Simulation summary

- Zn2HfGeO6 (R3): r2SCAN formation energy per atom -2.3 eV/atom
- Gd3RuO6 (P21/c): HSE06 calculated energy band gap 2.1 eV
- Ni11IrTa6Te12 (Cm), (100) surface, no spin: r²SCAN+rVV10 surface energy γ 0.2 J m⁻²
- KSr2Ti2OsO9 (P-3m1): r²SCAN+U elastic shear modulus 111 GPa, elastic modulus 279 GPa
- AlBO3 (C2/c): PBE0 net magnetization 0.0 μB/atom
- BiWO4 (P2_1, monoclinic): r²SCAN+U calculated smallest direct gap 0.72 eV
- GaZr3N5 (C2/m, monoclinic): r2SCAN density 6.11 g/cm3, E_hull (compound itself excluded from the hull) 68 meV/atom, atomization energy per atom 6.36 eV/atom
- Pb3Sn2GeTe6 (P-3m1, trigonal): r²SCAN+rVV10 density 7.35 g/cm3, E_hull (compound itself excluded from the hull) 22 meV/atom, atomization energy per atom 3.27 eV/atom